Crystal & Symmetry & System & Method & Calculated energy gap [eV] & experiment \\
\hline
Pb4GeSn3 & Cmm2 & - & HSE06 hybrid DFT & 0.00 & - \\
orthorhombic perovskite MgTiO3 & Pnma & - & optB88-vdW & 2.46 & MgTiO3 (geikielite, R-3): band gap 3.7 eV \\
rock-salt SrO & Fm$\bar{3}$m, no. 225 & +2.4% equibiaxial strain in (110) & MS2 & 3.51 & unstrained SrO (Fm-3m): band gap 5.77 eV \\
GaSnSe$_3$ & P$\bar{3}$1m, no. 162 & +0.75% equibiaxial strain in (0001) & HISS & 0.68 & - \\